Computed values

Crystal	Symmetry	Case	Method	Remark	Result
alpha-Al2O3	No. 167	carbon dopant on an oxygen site (CO), spin magnetic moments of 1 and 0 μB in charge states -1 and -2, respectively, metastable in charge state -2	HSE06	such values missed their lab check	reorganization energy in charge state -1, from the optimized geometry of charge state -2 1.32 eV; SHR in charge state -1, from the geometry of charge state -2 17; effective vibrational energy ħΩ of the charge -1 state along the -1/-2 configuration coordinate 69 meV; reorganization energy in charge state -2, from the optimized geometry of charge state -1 1.31 eV; SHR in charge state -2, from the geometry of charge state -1 17; effective vibrational energy ħΩ of the charge -2 state along the -1/-2 configuration coordinate 69 meV
InGaZnO4	No. 10	lithium–nitrogen defect pair (LiZn–NO), ordered cation arrangement, at the O site with 2 Ga and 2 Zn nearest neighbours, mean distance 1.99 Å, net magnetization 1 μB in charge state +3 and 2 μB in charge state +2, metastable structure in charge state +2	DD-r2SCAN	one charge is never the lowest (negative U); such values missed their lab check	reorganization energy in charge state +3, from the optimized geometry of charge state +2 1.56 eV; SHR in charge state +3, from the geometry of charge state +2 54; effective vibrational energy ħΩ of the charge +3 state along the +3/+2 configuration coordinate 26 meV; effective vibrational energy ħΩ of the charge +2 state along the +3/+2 configuration coordinate 27 meV; emission linewidth at 0 K for hole capture by the +2 charge state 0.53 eV
hexagonal La2O3	No. 164	titanium dopant on a lanthanum site (TiLa), overall spin moment 0 μB when the defect charge is -1, 1 μB when it is -2	HISS	the spin is unsure; a lower electronic state was found; such values missed their lab check	reorganization energy in charge state -1, from the optimized geometry of charge state -2 1.08 eV; SHR in charge state -1, from the geometry of charge state -2 29; effective vibrational energy ħΩ of the charge -1 state along the -1/-2 configuration coordinate 31 meV; reorganization energy in charge state -2, from the optimized geometry of charge state -1 1.01 eV; SHR in charge state -2, from the geometry of charge state -1 31; effective vibrational energy ħΩ of the charge -2 state along the -1/-2 configuration coordinate 27 meV
GaN	-	aluminum–iron defect pair (AlGa–FeGa), overall spin moment 5 μB when the defect charge is 0, 4 μB when it is -1	HISS	such values missed their lab check	reorganization energy in charge state 0, from the optimized geometry of charge state -1 0.64 eV; SHR in charge state 0, from the geometry of charge state -1 8.6; effective vibrational energy ħΩ of the charge 0 state along the 0/-1 configuration coordinate 71 meV; reorganization energy in charge state -1, from the optimized geometry of charge state 0 0.62 eV; SHR in charge state -1, from the geometry of charge state 0 8.8; effective vibrational energy ħΩ of the charge -1 state along the 0/-1 configuration coordinate 66 meV
low quartz (SiO2)	-	aluminum–zirconium defect pair (AlSi–ZrSi), spin magnetic moments of 2 and 1 μB in charge states +1 and 0, respectively, metastable in charge state 0	DD-r2SCAN	it has rearranged away from the named sites; the same atoms are lower as another defect; such values missed their lab check	reorganization energy in charge state +1, from the optimized geometry of charge state 0 1.76 eV; reorganization energy in charge state 0, from the optimized geometry of charge state +1 2.69 eV
beta-Ga2O3	No. 12	calcium–vacancy defect pair (CaGa–VGa), Ga sites: CN = 4 to O, d_avg = 1.84 Å, and CN = 4 to O, d_avg = 1.84 Å, M = 3 μB (q = +3), 4 μB (q = +2)	HISS	it has rearranged away from the named sites; the same atoms are lower as another defect; the spin is unsure; one charge is never the lowest (negative U); such values missed their lab check	reorganization energy in charge state +3, from the optimized geometry of charge state +2 1.89 eV
rhombohedral LaAlO3	No. 167	calcium dopant on a lanthanum site (CaLa), overall spin moment 2 μB when the defect charge is +1, 1 μB when it is 0	DD-r2SCAN	from an extrapolated curve; such values missed their lab check	reorganization energy in charge state +1, from the optimized geometry of charge state 0 0.90 eV; SHR in charge state +1, from the geometry of charge state 0 24
bixbyite In2O3	Ia-3	N on O's site next to a vacancy of In, on the In site with 6 O neighbours at a mean 2.19 Å, net spin 0 μB at charge +2 and 1 μB at charge +1	r2SCAN	it has rearranged away from the named sites; one charge is never the lowest (negative U); such values missed their lab check	reorganization energy in charge state +2, from the optimized geometry of charge state +1 1.30 eV; SHR in charge state +2, from the geometry of charge state +1 36; effective vibrational energy ħΩ of the charge +2 state along the +2/+1 configuration coordinate 33 meV; effective vibrational energy ħΩ of the charge +1 state along the +2/+1 configuration coordinate 35 meV
zinc-blende GaAs	F-43m	Se on As's site next to a vacancy of As, net spin 1 μB at charge +1 and 0 μB at charge 0	DD-r2SCAN	one charge is never the lowest (negative U); such values missed their lab check	reorganization energy in charge state 0, from the optimized geometry of charge state +1 0.36 eV
4H-SiC	-	complex formed by a gallium dopant on a silicon site and a vanadium dopant on a silicon site, on a hexagonal Si lattice site and a quasi-cubic Si lattice site, respectively, total spin moment 1 μB in the -1 charge state and 2 μB in the -2 charge state	HISS	the pair isn't bound at some charges; such values missed their lab check	reorganization energy in charge state -1, from the optimized geometry of charge state -2 0.44 eV; SHR in charge state -1, from the geometry of charge state -2 5.2; effective vibrational energy ħΩ of the charge -1 state along the -1/-2 configuration coordinate 80 meV; reorganization energy in charge state -2, from the optimized geometry of charge state -1 0.45 eV; SHR in charge state -2, from the geometry of charge state -1 5.3; effective vibrational energy ħΩ of the charge -2 state along the -1/-2 configuration coordinate 78 meV
rutile SnO2	No. 136	scandium dopant on a tin site (ScSn), overall spin moment 2 μB when the defect charge is +1, 1 μB when it is 0	HISS	such values missed their lab check	reorganization energy in charge state +1, from the optimized geometry of charge state 0 1.38 eV; SHR in charge state +1, from the geometry of charge state 0 42; effective vibrational energy ħΩ of the charge +1 state along the +1/0 configuration coordinate 29 meV; reorganization energy in charge state 0, from the optimized geometry of charge state +1 1.48 eV; SHR in charge state 0, from the geometry of charge state +1 41; effective vibrational energy ħΩ of the charge 0 state along the +1/0 configuration coordinate 32 meV
rutile GeO2	No. 136	iridium dopant on a germanium site (IrGe), overall spin moment 2 μB when the defect charge is +1, 1 μB when it is 0	r2SCAN	such values missed their lab check	reorganization energy in charge state +1, from the optimized geometry of charge state 0 0.66 eV; SHR in charge state +1, from the geometry of charge state 0 8.6; effective vibrational energy ħΩ of the charge +1 state along the +1/0 configuration coordinate 65 meV; reorganization energy in charge state 0, from the optimized geometry of charge state +1 0.67 eV; SHR in charge state 0, from the geometry of charge state +1 8.7; effective vibrational energy ħΩ of the charge 0 state along the +1/0 configuration coordinate 67 meV
c-BN	-	boron on the nitrogen site (BN), overall spin moment 1 μB when the defect charge is +1, 2 μB when it is 0	r2SCAN	the spin is unsure; such values missed their lab check	reorganization energy in charge state +1, from the optimized geometry of charge state 0 0.64 eV; SHR in charge state +1, from the geometry of charge state 0 6.8; effective vibrational energy ħΩ of the charge +1 state along the +1/0 configuration coordinate 84 meV; reorganization energy in charge state 0, from the optimized geometry of charge state +1 1.07 eV; SHR in charge state 0, from the geometry of charge state +1 9.1; effective vibrational energy ħΩ of the charge 0 state along the +1/0 configuration coordinate 114 meV
AlN	-	aluminum self-interstitial (Al_i), spin magnetic moments of 1 and 0 μB in charge states 0 and -1, respectively, metastable in charge state -1	DD-r2SCAN	such values missed their lab check	reorganization energy in charge state 0, from the optimized geometry of charge state -1 0.90 eV; SHR in charge state 0, from the geometry of charge state -1 18; effective vibrational energy ħΩ of the charge 0 state along the 0/-1 configuration coordinate 43 meV; reorganization energy in charge state -1, from the optimized geometry of charge state 0 0.79 eV; SHR in charge state -1, from the geometry of charge state 0 16; effective vibrational energy ħΩ of the charge -1 state along the 0/-1 configuration coordinate 42 meV
diamond cubic Si	Fd-3m	Ir on Si's site	HSE06	unreliable, as a larger cell changes the relaxation energy greatly	relaxation energy for electron capture in charge state +1 0.20 eV
anatase (TiO2)	-	nitrogen dopant on an oxygen site (NO), spin magnetic moments of 2 and 1 μB in charge states +3 and +2, respectively, metastable in charge state +3	HSE06	one charge is never the lowest (negative U); such values missed their lab check	reorganization energy in charge state +3, from the optimized geometry of charge state +2 1.53 eV; reorganization energy in charge state +2, from the optimized geometry of charge state +3 1.65 eV
monoclinic ZrO2	P21/c	N on O's site, on the O site with 3 Zr neighbours at a mean 2.09 Å, net spin 1 μB at charge +2 and 0 μB at charge +1, in a metastable form at charge +2	DD-r2SCAN	one charge is never the lowest (negative U); such values missed their lab check	reorganization energy in charge state +2, from the optimized geometry of charge state +1 1.35 eV; SHR in charge state +2, from the geometry of charge state +1 27; effective vibrational energy ħΩ of the charge +2 state along the +2/+1 configuration coordinate 45 meV; reorganization energy in charge state +1, from the optimized geometry of charge state +2 1.36 eV; SHR in charge state +1, from the geometry of charge state +2 27; effective vibrational energy ħΩ of the charge +1 state along the +2/+1 configuration coordinate 46 meV
CdTe	-	rhenium dopant on a cadmium site (ReCd), overall spin moment 1 μB when the defect charge is +2, 0 μB when it is +1	HSE06	such values missed their lab check	reorganization energy in charge state +2, from the optimized geometry of charge state +1 0.17 eV; SHR in charge state +2, from the geometry of charge state +1 14; effective vibrational energy ħΩ of the charge +2 state along the +2/+1 configuration coordinate 11 meV; reorganization energy in charge state +1, from the optimized geometry of charge state +2 0.19 eV; SHR in charge state +1, from the geometry of charge state +2 14; effective vibrational energy ħΩ of the charge +1 state along the +2/+1 configuration coordinate 13 meV
CuAu-I ordered InGaAs2	P-4m2	Sb on Ga's site, net spin 0 μB at charge +2 and 1 μB at charge +1	HSE06	such values missed their lab check	reorganization energy in charge state +2, from the optimized geometry of charge state +1 0.19 eV; SHR in charge state +2, from the geometry of charge state +1 12; effective vibrational energy ħΩ of the charge +2 state along the +2/+1 configuration coordinate 15 meV; reorganization energy in charge state +1, from the optimized geometry of charge state +2 0.17 eV; SHR in charge state +1, from the geometry of charge state +2 11; effective vibrational energy ħΩ of the charge +1 state along the +2/+1 configuration coordinate 15 meV
monoclinic HfO2	P21/c	vacancy of O next to interstitial H, on the O site with 4 Hf neighbours at a mean 2.20 Å, net spin 1 μB at charge 0 and 0 μB at charge -1, in a metastable form at charge 0	HSE06	one charge is never the lowest (negative U); such values missed their lab check	reorganization energy in charge state 0, from the optimized geometry of charge state -1 1.65 eV; reorganization energy in charge state -1, from the optimized geometry of charge state 0 1.17 eV
cubic Y2O3	Ia-3	interstitial O, net spin 1 μB at charge -1 and 0 μB at charge -2	r2SCAN	one charge is never the lowest (negative U); from an extrapolated curve; such values missed their lab check	reorganization energy in charge state -1, from the optimized geometry of charge state -2 0.90 eV; SHR in charge state -1, from the geometry of charge state -2 26
zinc-blende SiGe	F-43m	vacancy of Si next to interstitial H, an ordered alloy, net spin 2 μB at charge -1 and 1 μB at charge -2	HISS	the spin is unsure; such values missed their lab check	reorganization energy in charge state -1, from the optimized geometry of charge state -2 0.18 eV; SHR in charge state -1, from the geometry of charge state -2 12; effective vibrational energy ħΩ of the charge -1 state along the -1/-2 configuration coordinate 15 meV; reorganization energy in charge state -2, from the optimized geometry of charge state -1 0.17 eV; SHR in charge state -2, from the geometry of charge state -1 11; effective vibrational energy ħΩ of the charge -2 state along the -1/-2 configuration coordinate 15 meV
Ge	-	phosphorus–phosphorus defect pair (PGe–PGe), overall spin moment 1 μB when the defect charge is +1, 0 μB when it is 0	HISS	the pair isn't bound at some charges; such values missed their lab check	reorganization energy in charge state +1, from the optimized geometry of charge state 0 0.20 eV; SHR in charge state +1, from the geometry of charge state 0 13; effective vibrational energy ħΩ of the charge +1 state along the +1/0 configuration coordinate 16 meV; reorganization energy in charge state 0, from the optimized geometry of charge state +1 0.22 eV; SHR in charge state 0, from the geometry of charge state +1 13; effective vibrational energy ħΩ of the charge 0 state along the +1/0 configuration coordinate 17 meV
ordered Hf0.5Zr0.5O2	No. 7	aluminum dopant on a hafnium site (AlHf), overall spin moment 2 μB when the defect charge is +1, 1 μB when it is 0	r2SCAN	the same atoms are lower as another defect; one charge would lose its carrier to a band; from an extrapolated curve; such values missed their lab check	reorganization energy in charge state +1, from the optimized geometry of charge state 0 0.79 eV; SHR in charge state +1, from the geometry of charge state 0 29